Simulation summary

We ran LAK + Landauer transport on the H-doped Σ9 (114)[1$\bar{1}$0] symmetric tilt grain boundary in bcc W (interstitial solute, N/A = 4.69 nm⁻²) (remark: the same calculation in r2SCAN missed its lab check on pure metals' clean boundaries; the functionals differ widely on the added resistance; may not be converged) and found that its specific resistance added to the clean boundary's is 0.030 fΩ m², its specific resistance is 1.57 fΩ m², its mean electron reflection probability is 54.6 % and its Landauer conductance per area is 0.3474 ×10¹⁵ S/m².